Simulation summary

Sn3Ge3STe5 (P1), neutral S interstitial, 24-atom cell, from the pure elements by HSE06 (remark: doubtful: it includes the strain energy of another functional's geometry) => defect formation enthalpy ΔHf 1.20 eV
triclinic Cs2GeSe4 (P-1), neutral vacancy on the Cs sublattice (V_Cs) (site 1 of 2), 28-atom simulation cell, with respect to the elemental phases by PET-OMAD-S+D3(BJ) (machine-learned potential) => defect formation enthalpy ΔHf 3.64 eV
monoclinic Sn3Si3N8 (C2), neutral vacancy on the N sublattice (V_N) (site 1 of 4), 28-atom simulation cell, with respect to the elemental phases by SevenNet-l3i5+D3(BJ) (machine-learned potential) => defect formation enthalpy ΔHf 1.42 eV
tetragonal calcium platinum zinc silicide CaPt2ZnSi (P4/nmm), neutral vacancy on the Pt sublattice (V_Pt) (5-fold site), 30-atom simulation cell, with respect to the elemental phases by GAM (remark: doubtful: it includes the strain energy of another functional's geometry) => defect formation enthalpy ΔHf 1.91 eV
triclinic CdIn2SeTe3 (P1), neutral In-on-Se antisite defect (In_Se), 35-atom simulation cell, with respect to the elemental phases by r²SCAN+SOC (remark: doubtful: it includes the strain energy of another functional's geometry) => defect formation enthalpy ΔHf 2.49 eV
orthorhombic palladium copper gallium oxide PdCuGaO4 (Imma), neutral vacancy on the Ga sublattice (V_Ga), 28-atom simulation cell, with respect to the elemental phases by MACE-MPA-0 (machine-learned potential) => defect formation enthalpy ΔHf 5.02 eV
trigonal Cd3STe2 (P3m1), neutral vacancy on the Cd sublattice (V_Cd) (site 5 of 6), 48-atom simulation cell, with respect to the elemental phases by PET-MAD-S 1.6 (machine-learned potential) => defect formation enthalpy ΔHf 2.38 eV
rhombohedral Ba2Pd6GeAs (R-3m), neutral As-on-Pd antisite defect (As_Pd), 30-atom simulation cell, with respect to the elemental phases by HSE06 (remark: doubtful: it includes the strain energy of another functional's geometry) => defect formation enthalpy ΔHf 0.92 eV
orthorhombic indium gallium aluminum phosphide InGa3Al2P6 (C222), neutral native Ga interstitial (Ga_i), 24-atom simulation cell, with respect to the elemental phases by r²SCAN => defect formation enthalpy ΔHf 4.11 eV
Ti2NbRh3 (P4/mmm), neutral Rh-on-Ti antisite, 24-atom cell, from the pure elements by optB86b-vdW (remark: doubtful: it includes the strain energy of another functional's geometry) => defect formation enthalpy ΔHf 1.02 eV
rhombohedral SrCaPI (R3m), neutral vacancy on the P sublattice (V_P), 28-atom simulation cell, with respect to the elemental phases by MS1 (remark: doubtful: it includes the strain energy of another functional's geometry) => defect formation enthalpy ΔHf 4.20 eV
Zr6AlTe2 (P31m), neutral Zr-on-Te antisite, 27-atom cell, from the pure elements by PBEsol => defect formation enthalpy ΔHf 3.25 eV